Computed values

A (100)-oriented surface of copper antimony disulfide (#62) (d$_{slab}$ = 6.0 Å) was studied in PBE+D3(BJ) (remark: doubtful: it includes the strain energy of another functional's geometry), where its E$_{surf}$ equals 0.67 J/m2. Within PBEsol, a (010)-oriented surface of Fe$_{3}$PtPdNi (#38) (d$_{slab}$ = 7.4 Å) is found to have an E$_{surf}$ of 2.47 J/m2.